Simulation summary

Dy3SiS2 in Immm, no. 71 by DFT-r2SCAN (remark: 4f levels left out) => computed band gap 0.00 eV
Ga2AlAsSe3 in P1, no. 1, start: r²SCAN by GW (G₀W₀@r2SCAN) => computed band gap 2.35 eV
Pb4SnTe5 in R-3m, no. 166 by DFT-HSE06 => computed band gap 0.92 eV; vs measured: Pb0.8Sn0.2Te (alloy, Fm-3m): band gap = 0.21 eV (300 K, p-type, electrolyte contact, near-surface region, capacitance-voltage extrapolation)
Na2SiN2 in Ibam by DFT-r2SCAN => computed band gap 2.93 eV
Ag16Mg7Ga8SnF56 in C2/m, no. 12 by DFT-HSE06 => computed band gap 2.69 eV
Bi3RuO7 in C222_1, no. 20 by DFT-HSE06 => computed band gap 1.07 eV
CsK2Sb2Br9 in P-3m1, no. 164 by DFT-HSE06 => computed band gap 2.28 eV
Zr6ZnTe2 in P-62m by DFT-r2SCAN => computed band gap 0.00 eV
Zn32O16SeS15 in I-4 by r2SCANh => computed band gap 2.37 eV
La3YO6 in Ia-3, no. 206 by DFT-HSE06 => computed band gap 4.53 eV
BeGa2S4 in I-4, no. 82 by DFT-r2SCAN => computed band gap 3.26 eV
Ba12NiRu3O28 in P1 by DFT-HSE06 => computed band gap 0.22 eV
MgCdTeSe in R3m by DFT-HSE06 => computed band gap 1.80 eV
BaHf4N6 in P2_1/m, no. 11 by DFT-r2SCAN => computed band gap 2.16 eV
Ag2B2TeS3 in C2 by DFT-HSE06 => computed band gap 1.98 eV
Ag2BeSnS4 in I-42m by DD-r2SCANH with spin-orbit coupling => computed band gap 1.70 eV
CuNbTe2 in P2_1/m, no. 11 by r2SCAN+rVV10 => computed band gap 0.00 eV
Lu2PdO4 in Cmce, no. 64 by DFT-r2SCAN => computed band gap 0.73 eV
PbBiO(AsO4) in P-1, no. 2 by DFT-HSE06 => computed band gap 4.28 eV
ZnAlAsSe in R3m, no. 160 by DFT-HSE06 => computed band gap 2.48 eV
antifluorite dicalcium stannide by r2SCAN+rVV10 => computed band gap 0.85 eV; vs measured: Ca2Sn (Pnma): band gap = 0.9 eV (298 K)
Cu2HgSnTe2S2 in C2, no. 5 by DFT-HSE06 => computed band gap 0.56 eV
calcium ferrite-type NaScTiO4 by DFT-HSE06 => computed band gap 4.14 eV
aluminum monoxycarbide in R-3m, no. 166 by HSE06 with spin-orbit coupling => computed band gap 1.76 eV
hafnium germanate in I4_1/amd, no. 141 by an optimally tuned hybrid with spin-orbit coupling => computed band gap 7.19 eV
Hg2CdTe2S in Cmc2_1, no. 36 by G0W0 with spin-orbit coupling => computed band gap 0.41 eV
RbLuSe2 in R-3m by DFT-r2SCAN => computed band gap 2.35 eV
ordered CdSe0.25S0.75 in P-43m, no. 215 by DD-r2SCANH with spin-orbit coupling => computed band gap 2.30 eV
Al2BiP in I-42d, start: r²SCAN by GW (G₀W₀@r2SCAN) => computed band gap 1.68 eV
PuFeSi2 in Cmcm by DFT-r2SCAN => computed band gap 0.00 eV
In2Ga3P3S3 in Pmm2, no. 25 by DFT-HSE06 => computed band gap 2.16 eV
ordered Ta0.5Nb0.5O2 in I4_1/a, no. 88 by DFT-r2SCAN => computed band gap 0.65 eV